DFT results

According to r2SCAN+rVV10, the reaction SiH3* → SiH2* + H* (decomposition of an adsorbed fragment; the group's H moves to a surface Ga atom that is two bonds from its site, and its Si atom bonds to a surface P atom that is three or more bonds from its site) at two bonded surface atoms (Ga-SiH3 and P-H) on (110)-oriented GaP surface, otherwise free of adsorbates (1.25 nm² cell) has a post-reaction bond distance R(H-Ga) of the newly formed bond of 1.55 Å and a post-reaction bond distance R(Si-P) of the newly formed bond of 2.36 Å.